DFT results

Compound	Space group	Case	Method	Remark	Result	lab value
CsGaS2-mC16	-	(001) in-plane biaxial strain of -2.4%	HSE06@PBE	-	calculated energy band gap 4.10 eV	-
H6KLaZn	P3m1	[0001]–[1-100] shear strain: +4.5%	r2SCAN+D3(BJ)-ATM	without LO-TO splitting	top zone-centre optical mode 1358 cm-1	-
CuTa2	P4/mmm	-	PBEsol	-	elastic Debye temperature θD 255.5 K	-
CuGaOTe	P3m1	-	MACE-MPA-0 (machine-learned potential)	without LO-TO splitting	top zone-centre optical mode 340 cm-1	-
β-tin nitride	P63/m	-	PBE0@PBE	-	calculated energy band gap 1.99 eV	Sn3N4 (γ, spinel, Fd-3m): band gap = 1.6 eV (direct, approximate)
Co3DyGa2	P6/mmm	-	PBE	-	volume 14.8 Å³/atom	-
FeNiPt2	P4/mmm	at p = 4.5 GPa	PBEsol	-	mean density of states in a window of roughly ±0.2 eV centred on EF 0.795 states/eV per atom; ⟨vF⟩ 3.550 10⁵ m/s; spin polarisation of the electronic states near the Fermi level -54.70 %; highest spin magnetic moment among all atomic sites 3.220 Bohr magnetons	-
ilmenite-type MnSnO3	R-3	-	PBE0	-	highest spin magnetic moment among all atomic sites 4.576 Bohr magnetons	-
O8TiV3	C2/m	-	LDA	-	net spin moment 0.23 μB/atom	-
fluorite-type tin dioxide	-	in the ZrO2 lattice	AM05	doubtful: the gap is so narrow that the bands may be inverted	average electron effective mass 0.12 m0	unstrained SnO2 (P42/mnm): electron mass = 0.3 m_e (density-of-states)
CaO6PbTi2	I4mm	-	PBE	-	a 5.374 Å; cell length c 9.279 Å; ρ 5.441 g cm⁻³; mean nearest-neighbor separation 1.975 Å; shortest distance between lead and a neighbouring atom 2.493 Å	-
O5Sn2W	C2/m	-	PBEsol	-	mean distance between the Sn site and its first-shell neighbors 2.338 Å	-